Calculated properties

CuCrTeO6 (space group P42nm), temperature: 300
functional: Boltzmann equation in the hybrid HSE06
average fractional linewidth Γ/ω at T = 300 K from the HSE06 phonon BTE: 0.69 %
relative coherence contribution to the lattice thermal conductivity at 300 K (BTE, HSE06): 1.09 %

AsPd₂Se (space group P2₁/c, no. 14), (110) facet
functional: r2SCAN
surface energy σ: 0.5 J m⁻²

LiS₄Sc₃ (space group C2/m, no. 12), spin-orbit: if heavy
functional: r2SCAN
ω_ln: 22.7 meV
clean-limit λ_L (r2SCAN, SOC-corrected where applicable): 55 nm
intrinsic coherence length ξ_0 (r²SCAN, SOC-corrected where applicable): 3735 nm
λ × mean-squared phonon energy from r2SCAN (SOC correction included, if any): 229 meV²

C₂CoTh (space group Amm2, no. 38)
functional: the Boltzmann equation for a metal (on r2SCAN's electron-phonon coupling, with PBEsol's spin-orbit correction)
electron MFP at 300 K (r²SCAN, incl. SOC correction if any): 2.8 nm
electron-phonon resistivity ρ_e-ph at T = 300 K: 78.57 μΩ cm
r2SCAN resistivity of a square wire of width 8 nm at 300 K, including any spin-orbit correction: 84.5 μΩ cm
τ_Drude (300 K, r2SCAN, SOC-corrected where applicable): 6.9 fs
r2SCAN electrical resistivity anisotropy ratio (max/min, including any SOC correction): 1.47
phonon-limited resistivity at 300 K along the most conductive direction (r2SCAN, with any spin-orbit correction): 66.88 μΩ cm